Computed values

amorphous In-Zn-O with In:Zn = 2:1, O atom (bonded to 4 In; 2.76 Å from the defect) at interstitial H (charge -1; as H on metal; nearest metals Zn at 1.7 Å, In at 2.0 Å, Zn at 2.5 Å, In at 3.1 Å and In at 3.3 Å)
functional: r²SCAN
remark: such values missed their lab check; a learned potential made the glass; usually not the lowest form at this charge; includes a lasting rearrangement of the glass
¹⁷O quadrupolar coupling constant C_Q: 2.09 MHz
EFG asymmetry parameter η: 0.62

one Ca atom on free-standing monolayer 1H-WS2 with O in place of one S of the upper face
functional: r2SCAN+rVV10
remark: not checked against measurements; assumes that the spin changes freely
through-layer migration barrier for an atom landing on the upper face, relative to its landing site: 7.22 eV
permeation barrier through the sheet from the lower side, relative to the adsorption site where the atom lands: 6.43 eV

adsorbate-free amorphous InGaZnO4, reaction ZrCl4 → ZrCl3* + Cl* (dissociative adsorption), calculated in a cell of 1.16 square nanometers
functional: r2SCAN+rVV10
remark: one patch of a glass that a learned potential made; so low a frequency is only rough
lower bound on the magnitude of the unstable-mode frequency at the transition state: 77 1/cm

a shorted capacitor of polar (Pca21) Hf0.5Zr0.5O2 (001) between ZrN(001) electrodes, 8 cation planes thick, ordered alloy, rock-salt ZrN strained to fit the film, abrupt single-domain model, polarization counted from cubic fluorite, polarized from bottom to top, with one O moved from the film's outermost layer into the electrode at the top interface, one per 53 Å², neutral cell
functional: PBEsol on r2SCAN+rVV10 geometries
remark: the same calculation in r2SCAN+rVV10 missed its lab check
O transfer energy from the film into the electrode: 3.14 eV

single W adatom on W(110) with 25% of the surface-layer atoms replaced by Zr
functional: GGA-PBEsol
remark: the same calculation in r2SCAN+rVV10 missed its lab check on metal adatoms; the added element's arrangement is assumed
energy of adsorption from the free atom (negative for stable adsorption): -7.643 eV

Ge(111) capped by a monolayer of H, one on each topmost Ge, etch step (*Ge)GeCl3 + Cl(g) → *Ge• + GeCl4(g) (Cl• breaking the last Ge-Ge back bond; once the site has reacted with 2 HCl), simulation cell with a 1.25 nm² cross-section parallel to the surface
functional: r2SCAN+rVV10
remark: this method missed its lab check on barriers; a barrierless path may exist; its electronic state is in doubt; semilocal DFT tends to lower or remove radicals' barriers
barrier for the reverse step, starting from the adsorbed products: 2.22 eV
effective barrier including desorption, defined as the largest rise from any state to a later state: 0.37 eV

AlGa7As8 [F-43m, #216], interstitial fluorine atom (F_i), chemically ordered alloy
functional: r2SCAN with HSE06 band edges
remark: a lower state may be missing; a charge may not be stable; a further charge may be stable
maximum stable charge state, q_max: 1 e
lowest stable defect charge state: -1 e

HfN (hafnium nitride) [Fm-3m, #225], cadmium-for-nitrogen substitution (Cd_N), Δμi ≤ 0 and vacancy E_f ≥ 0 as the only bounds on the rich limits, no limits from other compounds
functional: r²SCAN
remark: not checked against measurements
solution energy of Cd under Hf-rich conditions, relative to bulk Cd: 7.30 eV
solution energy of Cd under N-rich conditions, relative to bulk Cd: 8.18 eV

a single Os adatom on bare NiSi(010), in the setting Pnma, whose b is the shortest axis
functional: r2SCAN+rVV10
remark: this method missed its lab check on barriers; probably depends on the cell's size; the thin slab distorts; the surface is metastable, as it has a lower form
activation energy for adatom hopping in the second easiest direction: 2.464 eV

hydroxyl-covered hexagonal La2O3(0001) bearing 10.0 OH groups per square nanometer, C atom (in C2H6AlO; bonded to 2 H, C and Al) of the adsorbed product of the step O-AlEt2* + H2O → O-AlEt(OH)* + C2H6 (earlier: AlEt3 monomer binds at O-H and loses Et as C2H6), adsorption density 0.83 nm⁻²
functional: r2SCAN ΔSCF on r2SCAN+rVV10 geometries
remark: not checked against measurements; one of several forms of this termination; the surface is metastable, as it has a lower form; the product may have lower forms
ΔBE_initial(C 1s) vs. C bonded to 2 H, C and Al in gaseous triethylaluminum: -0.70 eV

unsupported 6-cation-layer ZrO2 (100) slab cleaved from the centrosymmetric orthorhombic Pbcn phase, reference cell for hkl: 5.0 × 5.6 × 5.2 Å, adsorbate loading per face: 1 HF per 29 Å²
functional: HSE06 on r2SCAN+rVV10 geometries
remark: not checked against measurements; the Pbcn crystal isn't quite a minimum; sensitive to the arrangement of H; the k-mesh can miss a band edge
ionisation energy I (mean of top and bottom faces): 8.89 eV
E_vac − E_CBM averaged over both faces: 3.31 eV
calculated energy gap (counting any surface states): 5.58 eV

O vacancy with extra F near the Si(001)/SiO2 interface, model 2, distance from interface 1 into the Si: 0.8 Å
functional: r²SCAN
remark: one site in one model; the same calculation in HSE06 missed its lab check
+1/-1 trap level above the silicon valence band edge: 0.46 eV

amorphous In-Zn-O with In:Zn = 1:3, Zn atom (bonded to 4 O; 3.87 Å from the defect) at an O vacancy with one H 2.4 Å away (charge -1; as H on metal; the missing O was bonded to 1 In and 3 Zn; the metals nearest to the vacant site are In at 1.7 Å, Zn at 1.8 Å, Zn at 2.0 Å, Zn at 2.3 Å and In at 3.3 Å)
functional: r²SCAN
remark: not checked against measurements; a learned potential made the glass; it may ionize in a larger cell; metals trap two of the electrons, and in HSE06 such forms are almost never as stable as charge +1; without the cell's charged background, about 0.2 eV higher per unit of positive charge; with the core hole its sign may differ
initial-state Zn 1s core-level binding energy shift relative to the Zn average in the defect-free film: -0.22 eV
Zn 1s BE shift (initial state only, same atom, defective minus pristine): -0.05 eV

4H-silicon carbide [P63mc, #186], chlorine-for-carbon substitution neighboring a titanium-for-silicon substitution (Cl_C–Ti_Si), 4H polytype, charge +2, spin 1/2, on the quasi-cubic site of C and the quasi-cubic site of Si, about Cs symmetry, nucleus: C with 3 Si at 1.83 to 1.88 Å and 1 Ti at 1.96 Å, 1.96 Å from the atom with the most spin
functional: HSE
¹³C hyperfine A-tensor eigenvalue closest to zero: -7.56 MHz
intermediate-magnitude principal value of the ¹³C hyperfine tensor: -9.21 MHz
largest-magnitude principal value of the ¹³C hyperfine tensor: -10.6 MHz
core spin-polarisation contribution to the ¹³C Fermi contact term: 2.92 MHz

titanium-doped GeO2 in the rutile (P42/mnm) structure (Ti on 4.17% of Ge sites, 1.5×10²¹ Ti atoms per cm³), neutral dopants on a regular lattice, r2SCAN cell of the dopant-free crystal, SOC off
functional: TASK on r2SCAN geometries
remark: the same calculation in HSE06 missed its lab check; other states lie between the host-like edges
calculated bandgap shift upon doping, measured between the host-like band edges: 0.189 eV

antipolar orthorhombic (Pbca) HfO2 with Nd on 6.25% of the cation sites and compensating vacancies on 1.56% of the O sites, clamped to the polar phase's (001) plane at 0% biaxial strain, in its own lowest orientation, one quasi-random Hf30Nd2O63 cell
functional: r2SCAN+rVV10
remark: not checked against measurements
smallest of the three pseudocubic lattice parameters: 5.041 Å
intermediate pseudocubic lattice constant: 5.078 Å
longest edge of the pseudocubic cell: 5.258 Å